First-principles data

ZrCe3Rb3S8 in R-3m was studied in r²SCAN+rVV10, where its VB1–VB2 splitting in the spin channel of the VBM equals 0.00 eV and its ΔE to VB top of opposite spin equals 0.03 eV.
Within r2SCAN, RuNa3KO5 in C2/m is found to have a highest spin moment in any atom-centred sphere of 0.86 μ_B.
Within r2SCAN, SnMg2LaSi in I4mm is found to have a Mg quadrupolar coupling magnitude of 1.36 MHz, a maximum magnesium nuclear quadrupole resonance (NQR) frequency of 0.403 MHz, a principal component of the electric field gradient at the tin site of 16.8 ×10²¹ V/m², an electric field gradient asymmetry η at the tin nucleus of 0.00, a principal component of the electric field gradient at the silicon site of 3.59 ×10²¹ V/m² and an electric field gradient asymmetry η at the silicon nucleus of 0.00.
GaLiRb2Cl6 in P-3m1 was studied in HSE06, where its calculated minimum direct band gap equals 4.74 eV and its calculated Eg^SOC equals 4.74 eV.
Within r2SCAN, KNaSnF6 in Pna21 is found to have a calculated direct band gap with SOC of 6.46 eV.
CrCa2AsO6 in P21/m was studied in r²SCAN+U, where its bulk modulus K equals 183 GPa.
Within r²SCAN+rVV10, TiAgRbTe3 in P21/m is found to have a mean net atomic charge of Rb from Bader analysis of 0.78 e, a mean net atomic charge of Ag from Bader analysis of 0.05 e, a mean net atomic charge of Ti from Bader analysis of 1.54 e and a mean net atomic charge of Te from Bader analysis of -0.79 e.
Within r²SCAN+rVV10, C7H7BrN2S in P-1 is found to have a minimum H–N interatomic distance of 1.01 Å, a minimum C–H interatomic distance of 1.08 Å, a minimum C–N interatomic distance of 1.33 Å, a C–C nearest-neighbor distance of 1.38 Å, a minimum C–S interatomic distance of 1.70 Å and a minimum C–Br interatomic distance of 1.90 Å.
Within r2SCAN, Rb2Si3B2O10 in Fdd2 is found to have a r²SCAN energy gap without spin-orbit interaction of 6.22 eV.
Within r2SCAN, TlSCN in Pbcm is found to have a C11 of 36.9 GPa, a C12 of 21.7 GPa, a C13 of 14.7 GPa, a C22 of 38.3 GPa, a C23 of 14.4 GPa and a C33 of 23.5 GPa.
Rb5GeP3 in Pnma was studied in r²SCAN+rVV10 shifted to the HSE06 gap, where its refractive index along the a axis at 589 nm equals 3.12, its refractive index nb at 589 nm equals 2.26 and its c-axis refractive index at 589 nm equals 3.17.
Within r²SCAN shifted to the HSE06 gap, HgNaRb2F6 in I4/mmm is found to have a calculated absorption onset relative to the band gap of 0.08 eV, a photon energy hν at the 10 per micron onset of direct absorption of 1.46 eV, an α_direct at λ = 589 nm of 0.17 per μm and a photovoltaic efficiency limit of a 0.5 μm film from direct optical transitions of 23.2 %.
Pt3Bi2 in Ibam was studied in HSE06, where its calculated Eg^SOC equals 0.00 eV.
Within HSE06, HfIn2MgO6 in R3 is found to have a calculated band gap Eg of 4.2 eV.
Within r²SCAN+rVV10, Sn2Ca6NS in Fm-3m is found to have an average Bader volume of Ca of 15.2 Å^3, an average Bader volume of Sn of 59.6 Å^3, an average Bader volume of N of 19.3 Å^3 and an average Bader volume of S of 29.9 Å^3.
Within HSE06, Mn(N2H5)Cl3·2H2O in P21/c is found to have a calculated minimum direct band gap of 5.58 eV.